First-principles data

When an O atom (of a hydroxyl; neighbours Ga at 1.96 Å (which has 5 O), Zn at 2.07 Å (5 O), In at 2.55 Å (5 O); H at 1.000 Å; 1.0 Å from the defect) at interstitial H (charge -1; as a hydroxyl; nearest metals Ga at 2.6 Å, Zn at 2.6 Å, Zn at 2.8 Å, In at 2.9 Å and In at 3.1 Å) in amorphous InGaZnO4 is calculated with HSE06 ΔSCF on r2SCAN geometries (remark: a learned potential made the glass; metals trap two of the electrons, and in HSE06 such forms are almost never as stable as charge +1; without the cell's charged background, about 0.2 eV higher per unit of positive charge), the core-level O 1s binding-energy shift (relative to its element's mean in the defect-free film) is 0.48 eV.
We ran r2SCAN ΔSCF on r2SCAN+rVV10 geometries on an O atom (in C9H24HfN3O3; bonded to H and O) of the adsorbed product of the step O-Hf(NEtMe)3* + O3 → O-Hf(NEtMe)2(NMeCHMe-OOOH)* (earlier: Hf(NEtMe)4 binds at O-H and loses NEtMe as HNEtMe) on silanol-terminated SiO2 (α-cristobalite, (101) face) with 4.9 single ≡Si–OH sites per nm² (adsorbed at a surface density of 0.61 × 10¹⁴ per cm²) (remark: not checked against measurements; the product may have lower forms; less sure, as electrons probably drifted into a level that the hole pulls down) and found that its core-level O 1s binding-energy shift (relative to O bonded to O in gaseous O3) is -2.05 eV and its final-state (screening) part of the O 1s shift (relative to O bonded to O in gaseous O3) is -1.55 eV.
When an O atom (neighbours Ga at 1.82 Å (which has 4 O), Ga at 1.93 Å (5 O), In at 2.19 Å (5 O); 3.68 Å from the defect) at interstitial H (charge -1; as H on metal; nearest metals In at 1.8 Å, In at 2.1 Å, Zn at 2.5 Å, Ga at 2.5 Å and Zn at 3.2 Å) in amorphous In-Ga-Zn-O (In:Ga:Zn = 4:2:3) is calculated with HSE06 ΔSCF on r2SCAN geometries (remark: not checked against measurements; a learned potential made the glass; usually not the lowest form at this charge; without the cell's charged background, about 0.2 eV higher per unit of positive charge), the core-level O 1s binding-energy shift (relative to its element's mean in the defect-free film) is -0.19 eV.
We ran r2SCAN ΔSCF on r2SCAN+rVV10 geometries on an O atom (in CO; bonded to C) of the adsorbed product of the step Ru(dmbd)(CO)3 → Ru(dmbd)(CO)2* + CO* (dmbd = 2,3-dimethylbutadiene) on Ru(0001) (clean surface) (adsorbed at a surface density of 0.99 × 10¹⁴ per cm²) (remark: not checked against measurements; the product may have lower forms) and found that its core-level O 1s binding-energy shift (relative to O bonded to C in gaseous Ru(dmbd)(CO)3, after adding the adsorbate-free surface's work function) is -3.84 eV, its initial-state part of the O 1s shift (relative to O bonded to C in gaseous Ru(dmbd)(CO)3, after adding the adsorbate-free surface's work function) is -0.67 eV and its final-state (screening) part of the O 1s shift (relative to O bonded to C in gaseous Ru(dmbd)(CO)3, after adding the adsorbate-free surface's work function) is -3.17 eV.